First-principles data

| Compound | Symmetry | Functional | Bulk modulus [GPa] |
|---|---|---|---|
| TiSnS2Se2 | P-3m1 | HSE06+D3(BJ) | 45 |
| Mg5S2SeTe2 | R3m, #160 | PET-OMat-S (machine-learned potential) | 42 |
| NiCo2Sn2 | P3m1 | HSE03 | 153 |
| Nb5Cr | P4/mmm, #123 | PBEsol | 190 |
| Cu3Ag | P-6m2 | PET-MAD-S 1.6 (machine-learned potential) | 123 |
| K2CaIBr3 | Cm, #8 | PBEsol | 16 |
| Sc2Te3 (scandium(III) telluride) | R-3, #148 | PET-OMAD-S (machine-learned potential) | 38 |
| BaCuGaSi2 | I-4m2, #119 | HSE06 | 71 |